First-principles data

Ni impurity in a Σ13 [001](510) symmetric tilt boundary of BCC Mo, boundary loaded with 1.32 solute atoms per nm² by r²SCAN (remark: this method missed its lab check) -> min. E_seg, E(most stable segregation site) − E(most stable site in bulk Mo) -1.63 eV